First-principles data

r2SCAN gives orthorhombic BiLi$_5$O (Cmme, No. 67) a density of 4.27 g cm⁻³, an energy above the convex hull of competing phases of 42 meV per atom and an E$_{coh}$ per atom of 3.03 eV atom⁻¹.

r2SCAN gives hexagonal IrCo (P6$_3$/mmc, No. 194) an energy of the lowest non-altermagnetic order relative to the lowest altermagnetic order of -68.9 meV per magnetic atom.

r2SCAN gives orthorhombic Sc$_2$B (Cmcm, No. 63) a magnetic moment per atom of 0.0 Bohr magnetons per atom.

LDA against the same mixture relaxed again predicts that B5C2N5 (P3m1) (compare: mixture) has a LDA energy relative to the mixture of competing phases of 18 meV per atom.

r2SCAN gives orthorhombic Fe$_2$BaN$_2$ (Ibam, No. 72) a magnetic moment per atom of 0.0 Bohr magnetons per atom.

GW (G0W0 from r2SCAN) predicts that triclinic VSi$_{19}$CN$_{29}$H$_{10}$ (P1, No. 1) (start: r²SCAN) has a calculated VBM–CBM gap of 2.2 eV.

BEEF-vdW against the same mixture relaxed again predicts that monoclinic NiLa$_2$SrTe$_5$ (Cm, No. 8) (compare: mixture) has a ΔE vs. competing-phase mixture (BEEF-vdW) of 114 meV per atom.

r2SCAN gives Fe2Ni2Ir (P-4m2) a density of 11.71 g cm⁻³, an energy above the convex hull of competing phases of 62 meV per atom, an E$_{coh}$ per atom of 5.25 eV atom⁻¹ and a D(E$_F$) of 0.64 per eV per atom.

r2SCAN+U gives cubic Cu$_3$B$_7$O$_{13}$ (F-43c, No. 219) a V/N of 9 Å^3/atom.

r2SCAN predicts that monoclinic VCaRbO$_4$ (P2$_1$/m, No. 11) has a magnetic moment per atom of 0.0 Bohr magnetons per atom.

HSE06 with spin-orbit coupling predicts that monoclinic NbKAs$_2$ (C2/c, No. 15) has a difference between the direct and fundamental band gaps (HSE06+SOC) of 0.12 eV and an E$_g$(HSE06) − E$_g$(HSE06+SOC) of 0.00 eV.

r2SCAN+rVV10 gives orthorhombic Al$_2$Ba$_2$Se$_5$ (Pbca, No. 61) a V/N of 29 Å^3/atom.

r2SCAN+U+rVV10 gives monoclinic Ti$_2$BiO$_5$ (P2$_1$/m, No. 11) a V/N of 13 Å^3/atom.

r2SCAN+rVV10 gives YMgPTe (Pnma) a density of 4.59 g cm⁻³, an energy above the convex hull of competing phases of 101 meV per atom and an E$_{coh}$ per atom of 4.41 eV atom⁻¹.

r2SCAN predicts that MgB2O3F2 (P21) has a V/N of 9 Å^3/atom.

r2SCAN predicts that orthorhombic Al$_6$B (Cmcm, No. 63) has a formation energy of 0.1 eV atom⁻¹.

r2SCAN gives Fe2Ru3RhSn2 (P-4m2) a V/N of 15 Å^3/atom.

r2SCAN+rVV10 gives cubic Mn$_3$ZnCu$_2$O$_8$ (P4$_3$32, No. 212) a largest site-resolved magnetic moment of 2.61 μB, a saturation magnetic polarisation J$_s$ of 0.75 T and a FM stabilisation energy against the most favourable competing order of 7 meV per magnetic atom.

r2SCAN predicts that monoclinic GaGe$_3$N$_5$ (Pm, No. 6) (ISPIN = 1) has a formation energy of -0.2 eV atom⁻¹.

r2SCAN predicts that orthorhombic Zn$_2$NiCo$_2$Y (Cmmm, No. 65) has a noncollinear (NCL) energy gain ΔE vs. the lowest collinear (CL) state of 0.0 meV per magnetic atom, a stabilisation energy of non-collinear magnetic order at fixed crystal structure of 0.0 meV per magnetic atom, a noncoplanar stabilization energy relative to the most stable coplanar or collinear spin configuration of 0.0 meV per magnetic atom, a stabilization energy of the most stable spin configuration found, collinear or not, relative to the trial's own configuration of 0.0 meV per magnetic atom, a m$_{net}$ per magnetic atom (spins free to rotate) of 0.00 μB and a magnetization allowing for noncollinear spins of 0.00 T.

r2SCAN predicts that Ti2CrGa5 (P4/mmm) has a largest site-resolved magnetic moment of 2.72 μB, a saturation magnetic polarisation J$_s$ of 0.00 T, a Fermi-level spin polarization magnitude of 0.00 % and a FM stabilisation energy against the most favourable competing order of -32 meV per magnetic atom.

HSE06 predicts that hexagonal Mo$_3$Ni$_2$O$_8$ (P6$_3$mc, No. 186) has a magnetic moment per atom of 0.0 Bohr magnetons per atom.

r2SCAN gives orthorhombic NiCo$_3$La$_2$B$_4$ (C222, No. 21) a magnetic moment per atom of 0.0 Bohr magnetons per atom.

AMSET (on r2SCAN's bands) gives rhombohedral AlZnAsTe (R3m, No. 160) (light: sun, lifetime: 1, gap: HSE06, bands: semilocal) an electron mobility μ$_n$ in the solar cell of 909.7 cm²/Vs and a μ$_p$ in the cell of 237.7 cm²/Vs.